{"formula": "orthorhombic YF3", "case": "migration of the O_{F}–V_{F} pair, net charge 0", "xc": "HSE", "remark": "this method missed its lab check", "E_m (3D) [eV]": 0.44}